DFT results

When ZnIn2SiN4 (space group P-42m) is calculated with r2SCAN, the calculated minimum direct band gap is 1.08 eV.
We ran r2SCAN on the neodymium zirconium nitride Nd2Zr3N3 (space group P2_1/c) and found that its E_form is -1.41 eV atom⁻¹.
When MgZnGe2As3P (space group P1) is calculated with HSE06, the calculated energy band gap is 1.47 eV.
When Y3N (space group P-3m1) is calculated with r2SCAN, the volume per atom is 23.6 A^3/atom.
When AuCrGeTe5 (space group Pm) is calculated with r²SCAN+rVV10, the E_form is -0.18 eV atom⁻¹.
We ran r²SCAN+rVV10 on the (11-20) β-tellurium(VI) oxide surface and found that its surface energy is 1.63 J/m².
We ran r2SCAN on NiGe2 (space group Cmce) (no spin) and found that its ρ_calc is 7.62 g/cm3, its crystal binding energy relative to isolated atoms is 4.22 eV atom⁻¹ and its Fermi-level density of states is 0.367 per eV per atom.
When MoSe3 (molybdenum triselenide) (space group P2_1) is calculated with r²SCAN+rVV10, the ρ_calc is 5.72 g/cm3, the energy relative to competing phases is 23 meV/atom and the crystal binding energy relative to isolated atoms is 4.07 eV atom⁻¹.
We ran r2SCAN on the manganese titanium fluoride MnTi2F9 (space group P-3m1) and found that its ρ_calc is 2.90 g/cm3, its energy relative to competing phases is 12 meV/atom, its crystal binding energy relative to isolated atoms is 5.19 eV atom⁻¹ and its Fermi-level density of states is 0.17 per eV per atom.
We ran r2SCAN on MnPtCu (space group Pmm2) and found that its ρ_calc is 12.69 g/cm3, its energy relative to competing phases is 35 meV/atom, its crystal binding energy relative to isolated atoms is 4.74 eV atom⁻¹ and its Fermi-level density of states is 0.14 per eV per atom.
We ran r2SCAN on the (100) SrCa2LaMnFeNb2O12 surface (space group Cc) and found that its surface energy is 0.99 J/m².
When CoRu3 intermetallic (space group P-6m2) (double counting: fixed, bands: pbesol, kelvin: 600) is calculated with PBEsol+DMFT at 600 K with a fixed double counting, paramagnetic, the DMFT bandgap E_g in the PM phase is 0.0 eV, the DMFT mass enhancement is 1.85, the DMFT Sommerfeld coefficient per mole of formula units is 24.3 mJ/(mol K²), the largest PM-state long-lived site magnetic moment along one axis calculated with DMFT is 0.94 μB and the largest DMFT instantaneous local moment m_inst along the spin quantisation axis is 1.71 μB.